Calculated properties

| Compound | Symmetry | Functional | Calculated energy band gap [eV] |
|---|---|---|---|
| sodium nickel cobalt fluoride (Na$_{2}$NiCoF$_{6}$) | No. 14 | r2SCAN+U | 3.88 |
| LaY$_{2}$Bi$_{3}$ intermetallic | No. 71 | HSE06 | 0.00 |
| anti-Ruddlesden-Popper Ca4Sb2O | I4/mmm | GW (G0W0 from r2SCAN) | 2.13 |
| K$_{3}$Ti(O$_{2}$)$_{2}$F$_{3}$ | No. 63 | HSE06 | 4.61 |
| Rb2MnZr3O8 | R3m | HSE06 | 4.14 |
| francium magnesium fluoride (Fr$_{3}$Mg$_{2}$F$_{7}$) | No. 139 | HSE06 | 7.48 |
| zirconium palladium antimonide (Zr$_{2}$PdSb) | No. 11 | r²SCAN | 0.00 |
| ordered Cu$_{2}$Br$_{0.5}$Cl$_{2.5}$ | No. 59 | HSE06 | 0.30 |